Computed values

* RuOF adsorbed on Ru(0001) with an B precoverage of 23.6 nm⁻², slab cell with a surface area of 1.02 nm²: rev-vdW-DF2 (remark: a pose with a barely broken bond is lower; an adsorbed state may be short-lived; the layer has a lower arrangement that the search missed; the search may have missed a lower arrangement of the layer) net charge of the adsorbed species by Bader analysis -2.07 e, adsorbate-induced work function change -0.18 eV, maximum harmonic vibrational wavenumber of the adsorbate 714 1/cm
* EtOH adsorbed on Mo(110), with half a layer of O in threefold hollows (2×1), coverage 0.89 per nm², intact: r2SCAN+rVV10 net charge of the adsorbed species by Bader partitioning 0.07 e, work function shift upon adsorption -1.05 eV